First-principles data

one N atom replacing one O atom in a-InGaZnO₄ (where the host O had bonds of 1.86 Å to Ga, 1.97 Å to Zn and 2.21 Å to In) was studied in HSE (remark: a learned potential made the glass; not checked against measurements, and a related check on crystals missed; a single hole may be bound too weakly; one site in one model), where its transition level ε(0/+1) measured down from the CBM equals 0.44 eV, its transition level ε(-1/0) measured down from the CBM equals 0.97 eV, its transition level ε(0/+1) measured from the VBM equals 2.21 eV and its transition level ε(-1/0) measured from the VBM equals 1.68 eV.
Be/Sn co-substituted wurtzite GaN with cation-site fractions of 25% Be and 25% Sn (0 GPa, Ga₂₄Be₁₂Sn₁₂N₄₈ quasirandom supercell, single configuration, one polar domain) was studied in r²SCAN+rVV10 (remark: this method missed its lab check), where its piezoelectric tensor component d33 equals 4.6 pm/V, its piezoelectric tensor component d31 equals -2.2 pm/V, its piezoelectric tensor component d15 equals -2.7 pm/V and its effective d33,f of a film clamped by its substrate, along c equals 3.33 pm/V.
Within vdW-DF2, EtNH2 adsorbed on bare TiN(100) (non-dissociative adsorption, θ = 0.86 nm⁻²) (remark: the same calculation in r2SCAN+rVV10 missed its lab check) is found to have a ΔE_ads (negative means binding) of -0.96 eV.
Within r²SCAN+rVV10//rev-vdW-DF2, the reaction Ti(N(CH3)2)2(Cp)* → Ti(N(CH3)2)(Cp)* + N(CH3)2* on Al-terminated γ-TiAl(110) (remark: the same calculation in rev-vdW-DF2 missed its lab check; the energy of spin polarization is rev-vdW-DF2's; the program warned about an electronic state; the slab's lower magnetic state isn't used) is found to have an intrinsic activation energy of the surface step, from the adsorbed reactant of 0.71 eV.
Within PBEsol on r²SCAN+rVV10 geometries, Sn-alloyed anatase TiO₂ with 1 Sn on the Ti sublattice per 8 formula units ((001) epilayer, biaxial strain 0%, SG P4̄2m, parent anatase axes, a ≤ b) (remark: not checked against measurements) is found to have a mean Born effective charge Z*_aa of O of -3.07 e, an average Born effective charge of O along the b axis of -3.07 e and a site-averaged BEC of O along c of -2.71 e.
An In atom (bonded to 5 O; to 6 O without the defect; 3.28 Å from the defect) at interstitial H (charge -1; as H on metal; nearest metals Zn at 1.7 Å, In at 1.8 Å, Zn at 3.0 Å, In at 3.2 Å and In at 3.3 Å) in amorphous In-Zn mixed oxide with a molar In-to-Zn ratio of 2:1 was studied in HSE06 on r²SCAN geometries (remark: such values missed their lab check, which had only other elements; a learned potential made the glass; usually not the lowest form at this charge), where its quadrupole coupling constant C_Q of ¹¹⁵In equals -265 MHz.
The band of the umbrella of CH3 bonded to C (mixed with the wag of CH2 bonded to C and N; 3 modes per cell) at the reacting site after the step O-H* + Hf(NEtMe)4 → O-Hf(NEtMe)3* + HNEtMe on amorphous SiO₂ surface carrying 4.1 × 10¹⁴ OH/cm² (supercell cross-section 1.5 nm²) was studied in rev-vdW-DF2 (remark: not checked against measurements; one small patch, and a learned potential made the glass; the product may have lower forms), where its IR band intensity per simulation cell (electric field along the surface normal) equals 6.0 km/mol.
a neutral Ge atom interacting with a neutral Lu atom in vacuum (lowest state found, positive when the dipole vector (− to +) points toward Lu) was studied in scalar-relativistic r²SCAN, where its electric dipole moment at an internuclear distance of 0.35 Å equals -0.16 D, its electric dipole moment at an internuclear distance of 0.4 Å equals 2.11 D, its electric dipole moment at an internuclear distance of 0.45 Å equals 2.26 D, its electric dipole moment at an internuclear distance of 0.5 Å equals 2.28 D, its electric dipole moment at an internuclear distance of 0.6 Å equals 3.87 D and its electric dipole moment at an internuclear distance of 0.7 Å equals 4.66 D.
the gas-phase reaction TaI5 + H2O → TaI4(OH) + HI was studied in ωB97M(2)//PBE0-D3(BJ) (remark: not checked against measurements; the barrier from the reactants' complex may be much higher), where its enthalpy of activation, ΔH‡, at T = 298 K for a single step, with separated reactants as the zero of enthalpy equals 20.7 kJ/mol.
CH₃NCCH/Ru(101̄1) was studied in r²SCAN+rVV10//rev-vdW-DF2 (remark: the same calculation in rev-vdW-DF2 missed its lab check), where its formation energy w.r.t. CH₄(g) + NH₃(g) + H₂(g) equals 2.26 eV.
gaseous SO(OH)2 (name: sulfurous acid) was studied in binary-encounter-Bethe (BEB) theory on Hartree-Fock orbitals with an ωB97M-V threshold (remark: not checked against measurements), where its electron kinetic energy at the ionisation cross-section peak (E_peak) equals 96 eV.
Cl at a vacancy trap on the Ta sublattice of hexagonal TaN (space group P6̄2m, #189) (lowest-energy Ta site) was studied in r²SCAN+rVV10 on rescaled r²SCAN geometries (remark: not checked against measurements; the small cell strains the interstitial, raising its energy; includes the vacancy's move to another kind of site), where its common logarithm of the vacancy content per matrix atom that puts half of the Cl in Cl–vacancy complexes at 100 °C equals -51.6, its common logarithm of the vacancy content per matrix atom that puts half of the Cl in Cl–vacancy complexes at 400 °C equals -28.7 and its common logarithm of the vacancy content per matrix atom that puts half of the Cl in Cl–vacancy complexes at 800 °C equals -18.0.
Ruddlesden-Popper Sr3Ti2O7 with 1 Pb for Sr in 2 formula units (stress-free, space group P1, the ideal Ruddlesden-Popper cell's axes a ≤ b) was studied in r²SCAN+rVV10 (remark: not checked against measurements; the cell is polar, so this may be a frozen ferroelectric's response; includes local shifts around the defects), where its ionic dipole moment per unit volume from formal charges equals 7.3 μC/cm2.
Within r²SCAN, CrB-type WB (geometry optimized at the r²SCAN level, axis convention c < a < b) is found to have a ballistic conductance per unit area across the (001) plane of 1.23 ×10¹⁵ S/m², a ballistic conductance per unit area across the (100) plane of 0.925 ×10¹⁵ S/m², a ballistic conductance per unit area across the (010) plane of 0.984 ×10¹⁵ S/m², a ballistic conductance per unit area across the (110) plane of 0.945 ×10¹⁵ S/m², a ballistic conductance per unit area across the (101) plane of 1.06 ×10¹⁵ S/m² and a ballistic conductance per unit area across the (011) plane of 1.19 ×10¹⁵ S/m².
Within r²SCAN, a Ga atom (with a share of the trapped electrons; neighbours O at 1.92, 1.93 and 1.94 Å; nearest metal Zn at 2.46 Å; 1.74 Å from the defect) at an O vacancy (charge 0; the missing O was bonded to 1 In, 1 Ga and 1 Zn; nearest metals Zn at 1.5 Å, Ga at 1.7 Å, In at 2.7 Å, Zn at 3.2 Å and Zn at 3.4 Å) in amorphous In-Ga-Zn oxide (In:Ga:Zn = 5:1:6) (remark: a learned potential made the glass; it may ionize in a larger cell) is found to have an additional s electron count in the atom's sphere compared with its defect-free value of 0.12.
Within RPBE, Si diffusion along the Σ5 (210)[001] symmetric tilt grain boundary in fcc Cu (remark: the same calculation in r2SCAN missed its lab check) is found to have a migration energy of the Si–vacancy pair on Cu sites along [001] of 0.58 eV, a migration energy of the Si–vacancy pair on Cu sites along [12̄0] of 0.64 eV, a migration energy of the Si interstitial or interstitialcy along [001] of 0.60 eV and a migration energy of the Si interstitial or interstitialcy along [12̄0] of 1.04 eV.
trigonal Pt₂Al₃ (space group P3̄m1, #164) was studied in rev-vdW-DF2, where its minimum Al-Al distance equals 2.883 angstrom, its nearest Al–Pt separation equals 2.505 angstrom and its minimum Pt-Pt distance equals 3.004 angstrom.
Within unimolecular rate theory on ωB97M-V//PBE0-D3(BJ), gaseous AlH2(Me-amd) (10 Pa in 100 Pa of N2, Me-amd: N,N'-dimethylacetamidinate) (remark: this method missed its lab check on main-group rates) is found to have a common logarithm of the total one-step unimolecular decomposition rate constant, in s⁻¹, at 100 °C of -19.0, a common logarithm of the total one-step unimolecular decomposition rate constant, in s⁻¹, at 200 °C of -12.5, a common logarithm of the total one-step unimolecular decomposition rate constant, in s⁻¹, at 300 °C of -8.2, a common logarithm of the total one-step unimolecular decomposition rate constant, in s⁻¹, at 400 °C of -5.2 and a temperature needed for one-step unimolecular decomposition at a total rate of 0.01 s⁻¹ of 545 °C.
Within harmonic transition-state theory on RPBE//rev-vdW-DF2, AlF₂* → AlF* + F* on Rh(111) is found to have a log10 of the forward rate constant in s⁻¹ at 200 °C of -0.6, a log10 of the forward rate constant in s⁻¹ at 300 °C of 1.7, a log10 of the forward rate constant in s⁻¹ at 400 °C of 3.4 and a log10(k_rev/s⁻¹) at 300 °C, per site at unit coverages of 12.0.
The reaction Ru(dmbd)(CO)2* + H2 → Ru(dmbd)(CO)2(H2) (which leaves the surface) on β-Si3N4(0001) with 6.0 OH and 6.0 NH per nm², carrying the product of Ru(dmbd)(CO)3 → Ru(dmbd)(CO)2* + CO (simulation cell cross-section 1.50 nm²) was studied in ωB97M-V//r²SCAN+rVV10 (remark: not checked against measurements; the saddle may be that of another motion; the slab has a lower form), where its E_TS − E_IS, with the adsorbed state as initial state (IS) equals 0.48 eV and its E_TS − E(separated reactants) equals 0.38 eV.
SiF₅(H₂O)⁻ (aq) (singlet octahedral complex) was studied in B3LYP-D4/C-PCM with no outer waters, where its O–H bond length for the most positively charged H equals 0.973 angstrom, its zero-point energy equals 102.2 kJ/mol and its coordination number of Si equals 6.
A vacancy of Ge next to a vacancy of Si in zinc-blende SiGe (space group F-43m) (an ordered alloy, charge -1, spin 1/2, about C1 symmetry, nucleus: Si with 3 Ge at 2.47 to 2.61 Å and 2 Si at 2.78 to 2.82 Å, 4.41 Å from the atom with the most spin) was studied in HSE (remark: the ground state is unsure; sensitive to the k-mesh; rough, as it's sensitive to the k-mesh; the isotropic part lacks core polarization), where its ²⁹Si isotropic hyperfine coupling constant equals -46.5 MHz and its anisotropic ²⁹Si hyperfine constant b (A∥ = a + 2b) equals 2.33 MHz.
Within PBE0-D3(BJ)//ωB97X-D3(BJ), the gas-phase dissociation Hf(NHMe)(OMe)3 → Hf(NHMe)(OMe)2 + OCH3 (remark: not checked against measurements) is found to have a bond dissociation energy at 0 K of 4.88 eV.
the gas-phase reaction CH3CCH → CH2CCH + H was studied in CCSD(T)//PBE0-D3(BJ), where its ΔH_rxn at 298 K equals 382.7 kJ/mol.